HSE06 ΔSCF on r2SCAN+rVV10 geometries predicts that a Cl atom (in Cl2HMoO2; bonded to Mo; accepting an H bond from O; one of 2 alike) of the adsorbed product of the step O-MoOCl3* + H2O → O-MoOCl2(OH)* + HCl (earlier: MoOCl4 binds at O-H and loses Cl as HCl) on OH-terminated α-cristobalite SiO₂(101) bearing 4.9 single Si–OH groups per square nanometer (surface concentration Γ = 0.61 nm⁻²) (remark: not checked against measurements; the product may have lower forms) has a ΔE_B(Cl 2p3/2) relative to Mo-bonded Cl in MoOCl₄ gas of -1.35 eV.